Mo segregated to the Σ3 (112)[1-10] coherent twin STGB in body-centred cubic W, replacing W, 1.36 solute atoms per nm² by r2SCAN meta-GGA → shortest Mo-W distance 2.71 Å, Bader charge of the Mo solute 0.13 e, expansion normal to the boundary, relative to the clean one 0.00 Å